Computed values

compound & space group & system & experimental value & method & remark & calculated band gap [eV] \\
\hline
Cs₃RbIr₂Cl₂Br₁₀ & Pmm2 & at a pressure of 8 GPa & - & HSE06 hybrid DFT & doubtful: the run may have ended in a false, metastable or unconverged electronic or spin state & 0.00 \\
Cr3Si-type V₃Pt & - & -3% strain applied along the [111] axis & unstrained V3Pt (A15, Pm-3n): band gap 0 eV (a metal, no gap) & PBEsol+DMFT & - & 0.00 \\
Sc₂Ni₂S₇ & Fd3̄m & - & - & HSE06 hybrid DFT & - & 0.00 \\
Co₃RuAg₆Cu₆ & Pm & +1% strain applied along the [100] axis & - & HISS & - & 0.00 \\
Zn2Sb2O7 & C2/m & +2.4% uniaxial strain along [001] & - & HSE06 hybrid DFT & - & 3.48 \\
InGeTe₃ & R3̄ & biaxially strained by -4.5% in the (0001) plane & - & r2SCAN meta-GGA & - & 0.35 \\
KYbO₂ & R3̄m & - & - & HSE06 hybrid DFT & 4f levels left out & 5.67 \\
NaIBr₂ & R3̄m & - & - & PBEsol+D3 & doubtful: it relaxed to a cell whose proportions differ from the given one's by over 8% & 0.64 \\
SrNiRuGe2 & I-4m2 & +1.6% biaxial strain in the (100) plane, other dimensions held & - & vdW-DF-cx & - & 0.00 \\
Na₆Si₂O₇ & P2/c & - & - & HSEsol & - & 4.96 \\
Fe4Pd4Co5 & I4/m & - & - & r2SCAN meta-GGA & - & 0.00 \\
CdHgV₂O₆ & P1 & P1 ordering, 100% unlike pairs & - & HSE06 hybrid DFT & - & 1.43 \\
Cr₄Ge₂CN & P3̄m1 & spin-unpolarized & - & r²SCAN+rVV10 & - & 0.00 \\
Ru₆Rh₆CuNi₃ & Fmm2 & - & - & BEEF-vdW & - & 0.00 \\
La₆Cu₂ZnAg₃ & I4mm & - & - & HSE06 hybrid DFT & - & 0.00 \\
Mn3HgS4 & Pmm2 & - & - & HSE12s & not the ground state & 1.69 \\